the gas-phase protolysis CoCp(CO)2 + HI → CoI(CO)2 + CpH was studied in ωB97X-D3(BJ), where its molar reaction entropy Δ_rS at T = 298 K and p = 1 bar equals 59.1 J/(mol K) and its ΣZPE(products) − ΣZPE(reactants) equals 2.6 kJ mol⁻¹.

the reaction of Pt(CH₂CHCH₂)₂ with CH₃OH to form Pt(CH₂CHCH₂)(CH₃O) and CH₃CHCH₂ in the gas phase was studied in ωB97X-D3(BJ), where its molar reaction entropy Δ_rS at T = 298 K and p = 1 bar equals 43.7 J/(mol K) and its ΣZPE(products) − ΣZPE(reactants) equals -1.7 kJ mol⁻¹.

gas-phase protolytic ligand exchange between AlCl₃ and (CH₃)₂NNH₂ forming Al(CH₃N(CH₃)NH)Cl₂ and HCl was studied in ωB97X-D3(BJ), where its molar reaction entropy Δ_rS at T = 298 K and p = 1 bar equals -21.4 J/(mol K) and its ΣZPE(products) − ΣZPE(reactants) equals -12.7 kJ mol⁻¹.

the gas-phase protolysis Mo(CH2CHCH2)Cp(CO)2 + HCOOH → Mo(CH2CHCH2)(HCOO)(CO)2 + CpH was studied in ωB97X-D3(BJ), where its molar reaction entropy Δ_rS at T = 298 K and p = 1 bar equals 20.9 J/(mol K) and its ΣZPE(products) − ΣZPE(reactants) equals -5.6 kJ mol⁻¹.